{"formula": "NbTiN3", "sg": "R-3", "xc": "r2SCAN meta-GGA", "theoretical density [g cm⁻³]": 5.49, "cohesive energy [eV/atom]": 6.32}
{"formula": "KOH (potassium hydroxide)", "sg": "R3m", "xc": "r2SCAN+rVV10", "theoretical density [g cm⁻³]": 2.18, "formation energy with respect to competing phases [meV per atom]": 56, "cohesive energy [eV/atom]": 3.46, "expt.": "KOH (P21/m): cohesive energy = 980.82 kJ/mol (enthalpy of atomisation at 298.15 K); KOH (α, P21/m): density = 2.12 g/cm³ (298 K)"}
{"formula": "Os2TiSi", "sg": "Fm-3m", "xc": "DFT (PBE)", "theoretical density [g cm⁻³]": 13.77, "cohesive energy [eV/atom]": 7.27, "density of states at the Fermi energy [per eV per atom]": 0.04}
{"formula": "RhSbAs", "sg": "P2_13", "xc": "DFT (PBE)", "theoretical density [g cm⁻³]": 8.23, "formation energy with respect to competing phases [meV per atom]": 153, "cohesive energy [eV/atom]": 4.14, "density of states at the Fermi energy [per eV per atom]": 0.65, "expt.": "RhSbAs (arsenopyrite, P21/c): density = 8.55 g/cm³ (298 K)"}